First-principles data

## Co2Sn3 (P63/mmc), (0001) surface, 6.3 Å film
r²SCAN results
⟨d_NN⟩: 2.498 Å
height difference between the highest and lowest nuclei in the film: 4.318 Å
shortest interatomic distance: 2.371 Å

## La4AuAg2Ga (R-3m), (10-10) surface, 7.6 Å film
r²SCAN results
⟨d_NN⟩: 3.106 Å
height difference between the highest and lowest nuclei in the film: 6.166 Å
shortest interatomic distance: 3.016 Å

## Mg3Pt7 (C2/m), (1 0 0) surface, 13.9 Å film
r²SCAN results
⟨d_NN⟩: 2.696 Å
height difference between the highest and lowest nuclei in the film: 12.44 Å
shortest interatomic distance: 2.630 Å

## BiIn3S6 (P21/m), (0 1 0) surface, 7.7 Å film
r²SCAN results
⟨d_NN⟩: 2.481 Å
height difference between the highest and lowest nuclei in the film: 7.711 Å
shortest interatomic distance: 2.406 Å

## Hf3PTe3 (P21/m), (0 1 0) surface, 7.6 Å film
r²SCAN results
⟨d_NN⟩: 2.608 Å
height difference between the highest and lowest nuclei in the film: 7.047 Å
shortest interatomic distance: 2.447 Å

## Pt2Au3 (R-3m), (10-11) surface, 9.8 Å film
r²SCAN results
⟨d_NN⟩: 2.750 Å
height difference between the highest and lowest nuclei in the film: 8.438 Å
shortest interatomic distance: 2.656 Å

## BeOsSi (I4mm), (1 1 0) surface, 10.5 Å film
r²SCAN results
⟨d_NN⟩: 2.416 Å
height difference between the highest and lowest nuclei in the film: 8.475 Å
shortest interatomic distance: 2.353 Å

## In4GaP4As (Imm2), (1 0 0) surface, 4.1 Å film
HSE results
⟨d_NN⟩: 2.446 Å
height difference between the highest and lowest nuclei in the film: 4.172 Å
shortest interatomic distance: 2.288 Å